WC gives CoRhAs2P2 in Pc (remark: doubtful: it includes the strain energy of another functional's geometry) an energy of mixing from RhAsP and CoAsP in the P21/c structure of 23.17 meV/atom. AM05 gives CoRh3As4P4 in P1 (remark: doubtful: it includes the strain energy of another functional's geometry) an energy of mixing from RhAsP and CoAsP in the P21/c structure of 16.70 meV/atom.